- Fe6PtNi (space group P4/mmm), -2.25% biaxial strain in the (110) plane: MACE-MPA-0 (machine-learned potential) energy relative to the unstrained cell 6.008 meV/atom, mean in-plane stress, positive in tension -3.012 GPa
- beta-zinc metaphosphate, under uniaxial strain of -0.5% in the [010] direction: PET-OMat-S (machine-learned potential) energy relative to the unstrained cell 0.072 meV/atom, uniaxial stress, positive in tension -0.309 GPa
- MnFeNi6 (space group P4/mmm), +1.6% biaxial strain in the (001) plane, other dimensions held: PET-OMat-S (machine-learned potential) energy relative to the unstrained cell 6.723 meV/atom, mean in-plane stress, positive in tension 5.840 GPa
- Ba3 O9 Ti2 Zr1 (space group #25), strained +3.38% in shear between [010] and [100]: GGA-PBE (remark: doubtful: the cell may not be fully relaxed) energy relative to the unstrained cell 5.073 meV/atom, shear stress 3.428 GPa
- wurtzite zinc telluride, under biaxial strain of +1.5% in the (0001) plane: r²SCAN energy relative to the unstrained cell 4.130 meV/atom, mean in-plane stress, positive in tension 1.550 GPa
- Hf1 O6 Sr2 Ti1 (space group #99), +4.5% biaxial (001) strain at constant perpendicular cell length: GGA-PBEsol energy relative to the unstrained cell 58.26 meV/atom, mean in-plane stress, positive in tension 14.43 GPa
- Cd3 S2 Se1 (space group #12), under biaxial strain of -1.2% in the (001) plane: GGA-PBEsol energy relative to the unstrained cell 2.740 meV/atom, mean in-plane stress, positive in tension -1.591 GPa
- Cd2 Se1 Te1 (space group #160), under biaxial strain of +1% in the (0001) plane: Stillinger-Weber (force field) energy relative to the unstrained cell 1.789 meV/atom, mean in-plane stress, positive in tension 0.923 GPa
- H4 Mg3 O5 (space group #164), +2.4% [1-100] uniaxial strain, lateral dimensions fixed: MACE-MPA-0+D3(BJ) (machine-learned potential) energy relative to the unstrained cell 2.929 meV/atom, uniaxial stress, positive in tension 4.547 GPa
- GaS (gallium(II) sulfide), 2D sheet, in-plane strain: +1.2%, biaxial: GGA-PBE energy relative to the unstrained cell 2.173 meV/atom, mean in-plane stress, positive in tension 1.149 N/m
- anatase titania (space group #141), +1.6% biaxial (100) strain at constant perpendicular cell length: GFN1-xTB (tight binding) energy relative to the unstrained cell 4.014 meV/atom, mean in-plane stress, positive in tension 3.716 GPa
- In3GaN4 (space group P3m1), +3.6% biaxial strain in the (10-10) plane: GGA-PBE energy relative to the unstrained cell 27.17 meV/atom, mean in-plane stress, positive in tension 7.848 GPa
- Al4 As3 P1 (space group #38), strained +3.6% in shear between [001] and [010]: r²SCAN+rVV10 energy relative to the unstrained cell 5.375 meV/atom, shear stress 2.163 GPa
- Ta5HfC3Si3 (space group Cm), -3% biaxial strain in the (001) plane: PET-MAD-S 1.6 (machine-learned potential) energy relative to the unstrained cell 32.02 meV/atom, mean in-plane stress, positive in tension -12.51 GPa
- Cu2 Se2 Tl1 (space group #139), +2.4% biaxial (100) strain at constant perpendicular cell length: PET-MAD-S 1.6 (machine-learned potential) energy relative to the unstrained cell 6.392 meV/atom, mean in-plane stress, positive in tension 1.906 GPa
- Ga1 In1 Mg1 O4 (space group #160), +3% biaxial (0001) strain at constant perpendicular cell length: PET-OMat-S (machine-learned potential) energy relative to the unstrained cell 21.25 meV/atom, mean in-plane stress, positive in tension 8.703 GPa
- SnGeSi10 (space group Cm), -3% biaxial strain in the (100) plane, other dimensions held: MACE-MPA-0 (machine-learned potential) energy relative to the unstrained cell 26.37 meV/atom, mean in-plane stress, positive in tension -6.841 GPa
- Ba2 O1 S1 (space group #166), under biaxial strain of +1% in the (0001) plane: PBE+D3(BJ) energy relative to the unstrained cell 1.612 meV/atom, mean in-plane stress, positive in tension 0.944 GPa
- As1 Ga1 P1 Tl1 (space group #25), under biaxial strain of +0.75% in the (001) plane: GGA-PBEsol energy relative to the unstrained cell 0.683 meV/atom, mean in-plane stress, positive in tension 0.645 GPa
- Pt2Mo-type VNi2 (space group #71), under biaxial strain of -1.5% in the (010) plane: MEAM (force field) (remark: doubtful: it relaxed to a cell whose proportions differ from the given one's by over 8%) energy relative to the unstrained cell 9.037 meV/atom, mean in-plane stress, positive in tension -8.128 GPa
- Ti1 Zn2 (space group #194), under uniaxial strain of -1% in the [11-20] direction: PET-OMat-S (machine-learned potential) energy relative to the unstrained cell 0.781 meV/atom, uniaxial stress, positive in tension -1.633 GPa
- Al1 As2 Ga1 (space group #115), +1.6% biaxial (001) strain at constant perpendicular cell length: GGA-PBEsol energy relative to the unstrained cell 5.441 meV/atom, mean in-plane stress, positive in tension 2.403 GPa
- 4H-germanium, under biaxial strain of -3% in the (0001) plane: PET-OMAD-S (machine-learned potential) energy relative to the unstrained cell 20.03 meV/atom, mean in-plane stress, positive in tension -4.845 GPa
- Hf2 N4 Ti1 Zr1 (space group #12), strained +3% in shear between [001] and [010]: SevenNet-0 (machine-learned potential) energy relative to the unstrained cell 3.524 meV/atom, shear stress 3.316 GPa